Calculated properties

Within RPBE//rev-vdW-DF2, formation of cyclo[C(CHCH)CCCHCHCH]* and H* from cyclo[C(CHCH)CCHCHCHCH]* on the Mo(321) facet is found to have an activation energy (Ea) relative to the adsorbed reactant state of 0.16 eV.
Within optB88-vdW//rev-vdW-DF2, the reaction RuO2* → RuO* + O* on Ru(0001) (remark: the same calculation in rev-vdW-DF2 missed its lab check) is found to have an activation energy (Ea) relative to the adsorbed reactant state of 0.20 eV and a transition-state energy relative to the gas-phase reactant of -4.76 eV.